We ran LDA on anatase TiO2 with 1 Lu for Ti and 1 Ta for Ti in 8 formula units (lowest arrangement found, stress-free, space group P-4, the ideal anatase cell's axes a ≤ b) (remark: not checked against measurements; functionals disagree on whether it's polar; includes local shifts around the defects) and found that its ionic polarization from formal charges is 0.0 μC/cm².